compound	case	theory	remark	binding energy (positive if bound) relative to interstitial F 7.0 Å into the amorphous InGaZnO4 (Fermi level at the VBM of amorphous InGaZnO4) [eV]
near-interface N_O with added F in a-SiO₂/a-InGaZnO₄ (model 2)	d_int = 3.5 Å (in a-InGaZnO₄, from interface #1)	hybrid DFT (HSE06)	one site in one model; the defect moves or rebonds away from this site; an unsure charge correction; includes a wider rearrangement of the stack; not checked against measurements	1.84